## Ge1 La4 P1 Te2 (P2/m), substitutional sulfur impurity at the phosphorus site, 1 in 4
r2SCAN results
lattice parameter a: 7.673 Å
b-axis lattice constant: 4.441 Å
unit cell dimension c: 7.888 Å
average nearest-neighbor distance at the 6-coordinate dopant site: 3.070 Å
relative variation of the volume per atom: -0.463 %

## ZrPd2Au intermetallic (I4/mmm), substitutional silver impurity at the palladium site, 1 in 16
r2SCAN results
lattice parameter a: 4.055 Å
unit cell dimension c: 8.172 Å
average nearest-neighbor distance at the 12-coordinate dopant site: 2.892 Å
relative variation of the volume per atom: 0.478 %